DFT results

We ran r2SCAN on Fe on B's site in BN [F-43m] (net spin 4 μB at charge +1 and 5 μB at charge 0, in a metastable form at charge +1) (remark: a lower electronic state was found; such values missed their lab check) and found that its relaxation energy (charge +1, from the geometry of charge 0) is 0.37 eV, its Huang Rhys factor (charge +1, from the geometry of charge 0) is 3.7, its effective phonon energy (charge +1, along the +1/0 configuration coordinate) is 80 meV, its relaxation energy (charge 0, from the geometry of charge +1) is 0.44 eV, its Huang Rhys factor (charge 0, from the geometry of charge +1) is 4.1 and its effective phonon energy (charge 0, along the +1/0 configuration coordinate) is 90 meV.

We ran HSE06 on Sr substituting for Al in ordered AlSb0.75As0.25 [P-43m] (an ordered alloy) (remark: not checked against measurements) and found that its zero phonon line (electron capture at charge 0) is 1.01 eV, its relaxation energy (electron capture at charge 0) is 0.22 eV, its mean phonon energy (electron capture at charge 0) is 21 meV, its classical barrier to nonradiative capture (electron capture at charge 0) is 0.73 eV, its emission peak if radiative (electron capture at charge 0) is 0.79 eV and its emission width at 300 K (electron capture at charge 0) is 0.26 eV.

We ran r2SCAN on Mg on Si's site next to interstitial C in 4H-SiC [P63mc] (on the quasi-cubic site of Si, net spin 0 μB at charge +2 and 1 μB at charge +1, in a metastable form at charge +2) (remark: it has rearranged away from the named sites; the same atoms are lower as another defect) and found that its mass-weighted displacement ΔQ between the charge states (+2/+1) is 1.04 amu^½ Å and its largest displacement of an atom between the charge states (+2/+1) is 0.13 Å.

We ran RPBE on an individual Ag adatom on Mo(110) at +3% (tensile) in-plane biaxial strain (remark: not checked against measurements) and found that its hopping diffusion barrier in the easiest direction is 0.141 eV.